formula	space group	method	NN Fe–Al separation [angstrom]	NN Pt–Al separation [angstrom]
Fe3PtAl4	P4/mmm	DFT-r2SCAN	2.51	2.60